DFT results

| Formula | Case | Theory | Remark | Stable charge state at the VBM of InAs [e] | q (EF at InAs CBM) [e] |
|---|---|---|---|---|---|
| arsenic occupying an indium lattice site near the interface of HfO2 on In-terminated InAs(001) | 6.7 Å into the InAs from interface 2, the lower cation-terminated (001) face of InAs against HfO2, at a site bonded to 4 As | HISS | one site in one model; shallow levels aren't counted | 2 | 1 |